Simulation summary

DFT (r2SCAN) gives vacancy-mediated rhodium diffusion in PtAl2 (#225) (on Al's site, paired with a vacancy of Al) a QTAIM charge of Rh in the ground-state configuration of -1.31 e, a local magnetic moment on Rh in the most stable configuration of 0 μ_B, a ΔV_rel (ground state) of -10.3 Å3, a shortest Rh-Al distance in the lowest-energy state of 2.57 angstrom and a shortest Rh-Pt distance in the lowest-energy state of 2.90 angstrom.
r2SCAN on r2SCAN+rVV10 geometries gives a surface Rh atom (bonded to H and 9 Rh; level with the adsorbate-free surface's top heavy atom; one of 2 alike) beside reacted SiH2 (split into SiH (on Rh) and H (on Rh)) on pristine Rh(111) (coverage 1.01 per nm²) (remark: other products may be lower) a ground-state partial charge on Rh from Bader analysis of 0.00 e and a final-state partial charge on Rh from Bader analysis, including the charge of the core hole of -0.12 e.